Simulation summary

Task: estimate the r²SCAN result for La6MoO12 in R-3, no. 148 (at 8 GPa).
Answer: lowest optical phonon at the zone centre (negative if imaginary) 89.77 cm⁻¹, mean electronic relative permittivity 4.673, long-wavelength refractive index (mean over directions) 2.162 and birefringence (extraordinary less ordinary index) -0.072